r²SCAN with spin-orbit coupling gives Pd5Te in P6322 a mean spin splitting at the Fermi level in r2SCAN of 27 meV.